Computed values

Formula & Space group & Theory & Result \\
\hline
Zn2Si & Fm-3m, no. 225 & r2SCAN & average volume per atom 16.6 Å3/atom \\
GaCo2Ge & Fm-3m, no. 225 & WC & magnetization M 0.30 μ_B/atom \\